Calculated properties

HISS+SOC predicts that a film, in (11-20) orientation, of TlCdInBr6 (roughly 10 Å in thickness, outermost Br sites occupied by I) has a CBM depth below vacuum of 3.66 eV.
DFT (PBEsol) gives a (010)-oriented AgCdAlTe3 surface (space group Cm, #8) (4.4 Å thick layer) a CBM depth below vacuum of 3.31 eV.
SCAN+rVV10 gives the (001) surface of SrSnF6 (space group Fm-3m) (13.1 Å film) a CBM depth below vacuum of 3.44 eV.
rVV10 gives a 2D sheet of Sb3AsS6 (space group P21/m, #11) (2 ML) a CBM depth below vacuum of 4.83 eV.